According to r²SCAN+rVV10, the band of the skeletal bend at N bonded to two C and Mo (mixed with the skeletal bend at Mo bonded to three N and O; torsion of CH3 bonded to N; one mode per cell) at the reacting site before the step O-Mo(NMe2)3* → O-MoH(NMe2)2* + MeN=CH2 (earlier: Mo(NMe2)4 binds at O-H and loses NMe2 as HNMe2) on hydroxylated α-cristobalite SiO2(101) (single silanols, 4.9 OH/nm²) (cell covering 1.6 square nanometres) (remark: such values missed their lab check in r2SCAN+rVV10; less sure, as it couples to atoms that were held) has a harmonic vibrational frequency of 304 cm-1 and a harmonic vibrational frequency upon H-to-D isotopic substitution of 264 cm-1.